Simulation summary

CdI2-type SnSe2, bismuth on the selenium site, 1 of 18 replaced by MS-B86bl -> calculated highest occupied to lowest unoccupied eigenvalue gap 0.000 eV
La3NiInS7 in P63, #173, chlorine on the sulfur site (site 1 of 3), 1 of 14 replaced by DFT-HSE06 (remark: not the ground state) -> calculated highest occupied to lowest unoccupied eigenvalue gap 1.199 eV, total magnetization of the cell 3 μ_B, largest atomic spin magnetic moment 1.515 μ_B